DFT results

At the LDA level, Y2In4O9 [No. 8] (remark: doubtful: it includes the strain energy of another functional's geometry) shows a mixing energy relative to Y2O3 and In2O3 in the C2/m structure of -3.502 meV/atom.